Calculated properties

WP2 [Cmc21], (100) surface, 4.7 Å film | GAM (remark: doubtful) | density of electronic states g(E) within roughly 0.2 eV on either side of the Fermi level 0.640 states/eV per atom
LaCo2Zn5(0 1 0) surface [Immm, No. 71], 10.8 Å thin film | LDA | density of electronic states g(E) within roughly 0.2 eV on either side of the Fermi level 0.568 states/eV per atom
Hf2TiCrN4(1 0 0) surface [I-4m2, No. 119], 8.8 Å thin film | HSE03 | density of electronic states g(E) within roughly 0.2 eV on either side of the Fermi level 0.165 states/eV per atom | DOS spin polarization near EF -6.50 % | largest atomic spin magnetic moment 3.213 μB
V5Pd7(1 0 0) surface [C2/m, No. 12], 12.2 Å thin film | TM | density of electronic states g(E) within roughly 0.2 eV on either side of the Fermi level 1.139 states/eV per atom